Computed values

Task: estimate the r2SCAN meta-GGA result for B1 F4 Ga1 (No. 121).
Answer: density 2.83 g/cm3, formation energy with respect to competing phases 29 meV/atom and cohesive energy E_c 4.71 eV atom⁻¹

Q: What does r2SCAN meta-GGA give for anti-bixbyite Mg3Sb2?
A: The ε_∞ (r2SCAN) is 8.31.

Q: What does r2SCAN meta-GGA give for Co2 Si2 Zr1 (No. 139)?
A: The calculated energy band gap is 0.00 eV.

Task: estimate the r2SCAN meta-GGA result for the (121) surface plane of Ag4 Sn1 (No. 87) (remark: on (121), next to Ag).
Answer: r2SCAN E_act for surface dissociation of H2 (gas-phase initial state) 1.095 eV, r2SCAN energy of H2 fragments coadsorbed on neighboring sites 0.22 eV and TS energy for H2 bond scission calculated with the r2SCAN meta-GGA 1.09 eV

Q: What does r2SCAN meta-GGA give for the (0001) surface plane of Rh1 Sr2 Zn1 (No. 160)?
A: The O adsorption energy (r2SCAN) is -1.82 eV, the ΔE_ads(CO) at the r²SCAN level is -1.38 eV and the difference in adsorption energy (O minus CO) at the r2SCAN level is -0.434 eV.

Task: estimate the HSE06 hybrid DFT result for BaSrAuN (Cmcm).
Answer: calculated lowest direct bandgap 0.13 eV and calculated energy gap including spin-orbit interaction 0.18 eV

Q: What does r2SCAN meta-GGA give for hafnium diarsenide (No. 62)?
A: The G-modulus is 80 GPa and the Young's modulus (Y) is 198 GPa.

Task: estimate the r2SCAN meta-GGA result for O3 Sn2 Sr1 (No. 62).
Answer: density 5.52 g/cm3, formation energy with respect to competing phases 173 meV/atom and cohesive energy E_c 4.67 eV atom⁻¹